Simulation summary

tetragonal O3PbTi, Bi substitutional on Ti, optimal growth conditions for doping, Bi at -1.58 eV and Ti at -8.05 eV on a chemical-potential scale where the pure elements are 0 by r2SCAN with HSE06 band edges (remark: not converged with the cell's size; not checked against measurements) -> defect formation energy of the +1 charge state for EF at the valence band edge 0.78 eV, defect formation energy of the -1 charge state for EF at the valence band edge 2.47 eV, ΔHf (EF = E_VBM + Eg/2) 0.94 eV
hexafluorobutadiene adsorbed on bare wurtzite ZnO(10-10), non-dissociative adsorption, θ = 0.75 nm⁻² by r2SCAN+rVV10 (remark: a bond of the surface opens) -> minimum F-Zn distance between adsorbate F and surface Zn 2.16 angstrom, minimum C-Zn distance between adsorbate C and surface Zn 1.99 angstrom, minimum C-O distance between adsorbate C and surface O 1.32 angstrom, largest adsorption-induced change in C-F bond length 0.177 angstrom, largest change in d(C–C) from the free to the adsorbed molecule 0.168 angstrom
Ge dangling bond backed by Si_2Ge, with added F, in the interface region of SiO2 on a strain-relaxed Si0.5Ge0.5(001) substrate, Si0.5Ge0.5 side of interface 1, d = 0.9 Å by HISS (remark: one site in one model; the site was built around H, so may be tight; a lower structure may be missing; not checked against measurements) -> binding energy with respect to atomic F (positive = exothermic binding), q = 0 → 0 4.93 eV, Eb vs. free F atom (EF = EV of Si0.5Ge0.5, positive when bound) 4.93 eV, BE w.r.t. free F atom (positive = bound, midgap EF in Si0.5Ge0.5) 4.93 eV, E_bind(F) (isolated-atom reference, exothermic positive, EF = E_CBM of Si0.5Ge0.5) 4.35 eV
amorphous gallium-zinc oxide (1:2 Ga:Zn), interstitial H (charge -1) by r2SCAN (remark: not checked against measurements; a learned potential made the glass; with the core hole its sign may differ; some sites include a lasting rearrangement of the glass; most sites probably have a lower form) -> scatter (1σ) of the initial-state O 1s binding-energy shift among 29 sites, each averaged over the O within 4 Å of the defect, relative to the same atoms without it 0.12 eV
a-In–Ga–Zn–O with cation ratio In:Ga:Zn = 3:2:1, O atom (bonded to 1 In and 2 Ga; 2.89 Å from the defect) at an O vacancy (charge +2; the missing O was bonded to 1 In and 2 Ga; nearest metals Ga at 1.7 Å, In at 2.4 Å, Ga at 2.9 Å, Ga at 3.0 Å and In at 3.4 Å) by HSE06 on r2SCAN geometries (remark: such values missed their lab check; a learned potential made the glass; includes a lasting rearrangement of the glass) -> ¹⁷O C_Q 5.24 MHz
hydroxylated (101) face of α-cristobalite SiO2 with 4.9 OH nm⁻² present as single silanols, band of the O-H stretch of OH bonded to Si (one mode per cell) at the reacting site after the step O-HfI3* + H2S → O-HfI2(SH)* + HI (earlier: HfI4 binds at O-H and loses I as HI), 1.6 nm² surface cell by PBEsol (remark: the product may have lower forms) -> ⟨d⟩ of the stretching bonds 0.977 angstrom
gaseous BF2(NH2), name: aminodifluoroborane by G0W0@ωB97X-D3(BJ)//ωB97X-D3(BJ) (remark: not checked against measurements) -> IE of occupied level 9, numbered from the top with degenerate levels merged 28.4 eV, IE of occupied level 10, numbered from the top with degenerate levels merged 37.5 eV, IE of occupied level 11, numbered from the top with degenerate levels merged 38.3 eV
a-In–Ga–Zn–O with cation ratio In:Ga:Zn = 5:1:6, O atom (bonded to 1 In and 3 Zn; to 2 In and 2 Zn without the defect; 2.75 Å from the defect) at interstitial H (charge -1; as a hydroxyl; nearest metals Zn at 2.2 Å, Zn at 2.4 Å, In at 2.5 Å, Zn at 2.7 Å and In at 2.7 Å) by r2SCAN (remark: not checked against measurements; a learned potential made the glass; it may ionize in a larger cell; metals trap two of the electrons, and in HSE06 such forms are almost never as stable as charge +1; without the cell's charged background, about 0.2 eV higher per unit of positive charge; with the core hole its sign may differ) -> O 1s BE shift (initial state only) vs. mean O BE of the defect-free film -0.06 eV, initial-state O 1s core-level shift (CLS) from the same atom's binding energy in the pristine structure 0.07 eV